When trigonal TaZrC (P3m1) is calculated with GGA-PBE, the density is 10.23 g/cm3, the nearest-neighbor distance averaged over all atoms is 2.235 Å, the length of lattice vector a is 3.203 Å, the unit-cell edge length c is 5.192 Å and the mean bond length between the Zr site and its 3 nearest neighbours is 2.308 Å. When hexagonal Na3Sb (+2.4% (11-20) biaxial strain) is calculated with revPBE, the elastic strain energy is 4.369 meV atom⁻¹ and the average in-plane stress (tensile positive) is 0.841 GPa. When Al3NPAs (P3m1) (-2.4% uniaxial strain along [0001]) is calculated with HSE, the computed smallest direct gap is 0.305 eV. When hexagonal ordered In0.5Ga0.5S (P63mc) is calculated with PET-MAD-S 1.6+D3(BJ) (machine-learned potential), the average volume per atom is 23.8 Å³/atom. We ran MACE-MPA-0 (machine-learned potential) on cubic BiFeSrBaO6 (F-43m) (+3.6% (001) biaxial strain) (remark: not the ground state) and found that its elastic strain energy is 23.19 meV atom⁻¹ and its average in-plane stress (tensile positive) is 6.797 GPa. When FeSbO4 (Cmmm) (+1.2% uniaxial strain along [010]) is calculated with r²SCAN, the total magnetic moment per atom is 0.00 μB/atom. We ran MS2 on cubic perovskite SnSrO3 (under 2.5 GPa) (remark: doubtful) and found that its hole conductivity effective mass (directional harmonic mean) is 1.025 m_0. When tetragonal TiZrSr2O6 (I4/m) is calculated with r²SCAN, the computed smallest direct gap is 3.170 eV. When a nanosheet of GeI2 is calculated with GGA-PBE, the computed smallest direct gap is 2.599 eV. When trigonal SnPbGe2 (P3m1) is calculated with PET-OMat-S (machine-learned potential), the elastic stiffness c44 is 20.15 GPa. We ran PET-OMAD-S (machine-learned potential) on Zr4InAlN2 (P-6m2) (+1% biaxial strain in the (0001) plane) and found that its average volume per atom is 16.8 Å³/atom. When lithium-intercalated graphite (LiC6) is calculated with GGA-PBE, the frequency of the lowest Γ-point optical mode (negative values denote imaginary frequencies) is 193.6 cm-1.